compound & symmetry & system & functional & remark & result \\
\hline
Ge(100)-(2×1), with one H on each dimer atom & - & band of the antisymmetric C-H stretch of CH3 bonded to C (6 modes per cell) at the reacting site after the step Ge-H* + Hf(NEtMe)4 → Ge-Hf(NEtMe)3* + HNEtMe, 1.3 nm² cell & r²SCAN+rVV10 & not checked against measurements; this method's intensities are noisy on Si and Ge, and weak ones by twofold or more; the product may have lower forms & infrared intensity I⊥ (per cell, field perpendicular to the surface plane) 46 km/mol \\
Ru(0001), with a quarter layer of O in hcp hollows (2×2) & - & C atom (in CO; bonded to O, and to Ru of the surface) of reacted Cr(CO)6 (split into C5CrO5 (on Ru) and CO (on Ru)), coverage 0.99 per nm² & RPBE ΔSCF on r²SCAN+rVV10 geometries & not checked against measurements; other products may be lower & C 1s core-electron binding energy shift (ΔCEBE) from the C with bonded neighbours O and Cr in Cr(CO)6 vapour, once the pre-adsorption work function is added to the surface value -2.74 eV \\
gaseous SbCl2 & - & name: antimony dichloride & ωB97M-V//ωB97X-D3(BJ) & - & cation relaxation energy (E_relaxed − E_neutral geometry) -0.11 eV \\
ZrSi2 (zirconium disilicide) & Cmcm & neutral V_Si defect, minimum over inequivalent Si sites, μ_Si from pure Si & r²SCAN+rVV10 on rescaled r²SCAN geometries & not checked against measurements & E_f 0.94 eV \\
amorphous mixed oxide of indium, gallium and zinc in the atomic proportions 4:1:1 & - & In atom (bonded to 6 O; 3.92 Å from the defect) at an O vacancy holding one H (charge +1; as H on metal; the missing O was bonded to 3 In and 1 Zn; nearest metals Zn at 1.9 Å, In at 2.1 Å, In at 2.2 Å, In at 2.4 Å and In at 3.6 Å) & r2SCAN & not checked against measurements; a learned potential made the glass; without the cell's charged background, about 0.2 eV higher per unit of positive charge; with the core hole its sign may differ & initial-state In 1s core-level shift (CLS) from the mean In binding energy in the defect-free film -0.07 eV; initial-state In 1s core-level binding energy shift relative to the same atom in the defect-free structure 0.15 eV \\
OH-terminated amorphous TiO2 (4.1 OH nm⁻²) & - & reaction O-H* + MoO2Cl2 → O-MoO2Cl* + HCl at a full inhibitor layer of trimethoxy(propyl)silane (bound by Si(nPr)(OMe)3 + H* → SiC5H13O2* + CH4O; 2.0 per nm²), A = 1.46 nm², P = 10 Pa & transition-state theory on optB88-vdW//r²SCAN+rVV10 & not checked against measurements; from a constrained structure, not a true saddle; one patch of a glass that a learned potential made; the products lie above the transition state; with estimated vibrations & activation energy for reaction out of the adsorbed state from the Arrhenius equation at 400 °C 0.65 eV; log10 of the surface reaction rate constant relative to the adsorbed state, k in s⁻¹, T = 400 °C 8.3; log10 of the reactive sticking coefficient at 400 °C -0.1 \\
zincblende GeSi & - & Ta_Ge defect, ordered model, q = -1, spin moment 2 μB, without phonon-carrier scattering, n_def = 1×10²⁰ cm⁻³ & HSE06 (partly with r²SCAN force constants) + T-matrix and Boltzmann transport & the same calculation in r2SCAN missed its lab check on dopants that give free carriers; leaves out scattering by the defect's spin or reorientation; from a small supercell, whose images affect the defect strongly; the real, disordered material conducts heat much less well & thermal conductivity (lattice part, 200 K) 53.7 W m⁻¹ K⁻¹; thermal conductivity (lattice part, 400 K) 32.5 W m⁻¹ K⁻¹; thermal conductivity (lattice part, 600 K) 24.9 W m⁻¹ K⁻¹ \\
gas-phase dissociative ionization e⁻ + SiMe3(OiPr) → SiMe3⁺ + OiPr + 2 e⁻ & - & - & ωB97M-V//ωB97X-D3(BJ) & not checked against measurements & thermochemical threshold at 0 K 11.21 eV \\
unmodified molybdenum (110) & - & ordered monolayer of the thiol C2H6S (R-SH → RS* + ½ H2, R = ethyl) & r²SCAN+rVV10 on rev-vdW-DF2 geometries & this kind of calculation missed its lab check & surface density that minimises the energy per adsorbed molecule (3.58, 4.09 and 4.77 compared) 3.58 molecules/nm² \\
amorphous InGaZnO4 of low density (5.53 g/cm³) & - & Zn atom (bonded to 4 O; 3.58 Å from the defect) (the lower in shift of 2 such) at interstitial H (charge +1; as a hydroxyl; nearest metals Ga at 2.3 Å, Zn at 2.6 Å, Zn at 2.9 Å, Zn at 3.6 Å and Zn at 3.6 Å) & r2SCAN & not checked against measurements; a learned potential made the glass; includes a lasting rearrangement of the glass; without the cell's charged background, about 0.2 eV higher per unit of positive charge; with the core hole its sign may differ & initial-state Zn 1s core-level shift (CLS) from the mean Zn binding energy in the defect-free film -0.34 eV; initial-state Zn 1s core-level binding energy shift relative to the same atom in the defect-free structure 0.06 eV \\
AlMe2Cl adsorbed on Si(100)-(2×1), with one OH and one H on each dimer, and every OH on the same side of the row & - & coverage 0.85 × 10¹⁴ cm⁻², molecular state & ωB97M-V//r²SCAN+rVV10 & not checked against measurements & adsorption energy referenced to half a gas-phase [AlMe2Cl]2 molecule -0.98 eV \\
reaction Al(EtCp)(CH3)* → Al(EtCp)* + CH3* on Al/Co-terminated CoAl(110) & - & - & RPBE//rev-vdW-DF2 & a much lower path may exist & activation energy (Ea) relative to the adsorbed reactant state 1.68 eV \\
t-phase (P42/nmc) HfO2 with Gd and Ce dopants on 12.5% and 6.25% of the cation sites and compensating vacancies on 3.12% of the O sublattice & - & fully relaxed, single Hf26Gd4Ce2O62 SQS & r2SCAN & not checked against measurements; the tetragonal cell is distorted, and is tetragonal only on average & smallest of the three pseudocubic lattice parameters 5.133 Å; second-longest pseudocubic lattice parameter 5.144 Å; length of the longest pseudocubic cell edge 5.234 Å \\
gas-phase dissociative ionization e⁻ + MoO2Cl2(py) → MoOCl2(py) + O⁺ + 2 e⁻ & - & py: pyridine & r²SCAN-D4//ωB97X-D3(BJ) & not checked against measurements; a ground state's spin is unsure & thermochemical threshold at 0 K 19.55 eV \\
Pt2Al3 & P-3m1 & Pt vacancy & RPBE + dilute-defect thermodynamics & the same calculation in r2SCAN missed its lab check on diffusion in compounds & apparent defect formation energy at 300 °C, stoichiometric composition 1.40 eV; E_f^eff (300 °C, 0.2 at.% excess Al) 0.43 eV; E_f^eff (300 °C, 0.2 at.% excess Pt) 2.77 eV \\
Sc-substituted GaN in the layered hexagonal phase, kept flat, with Sc at 25% cation-site occupancy & - & in-plane lattice fixed to that of wurtzite (0001) at -1% biaxial strain, one Ga36Sc12N48 special quasirandom structure & LDA & not checked against measurements & lattice parameter a 3.206 Å; lattice parameter c 4.922 Å \\